{"formula": "LuAu2In", "sg": "Fm-3m", "xc": "DFT (PBE)", "density ρ [g/cm³]": 13.62, "average nearest-neighbor distance ⟨dNN⟩ [Å]": 3.002, "lattice constant a [Å]": 6.934, "average Lu-site bond length (8 nearest neighbors) [Å]": 3.002, "measured": "a = 6.822 Å (Heusler type, 298 K, cubic cell doubled relative to CsCl cell)"}
{"formula": "ordered InP0.375As0.625", "sg": "Amm2, orthorhombic", "case": "Amm2 order with 54% unlike pairs", "xc": "r2SCAN meta-GGA", "density ρ [g/cm³]": 5.245, "average nearest-neighbor distance ⟨dNN⟩ [Å]": 2.594, "lattice constant a [Å]": 4.265, "unit-cell edge length b [Å]": 17.06, "lattice parameter c [Å]": 12.06}